formula & system & observed & theory & electronic density of states near the Fermi level (within about 0.2 eV) [states/eV per atom] & spin polarisation of the electronic states near the Fermi level [%] & largest local spin magnetic moment μ$_{spin}$ [μ_B] & strain energy E$_{s}$ [meV/atom] & mean in-plane stress σ$_{∥}$ (positive = tensile) [GPa] \\
\hline
B2 MnRh & +1.6% biaxial strain in the (110) plane & unstrained MnRh (tetragonal CuAu (L1_0) type, P4/mmm): ordered moment 2.3 μB (for Mn, 77 K, neutron diffraction) & HSEsol & 0.631 & 34.01 & 4.220 & 4.166 & 3.096 \\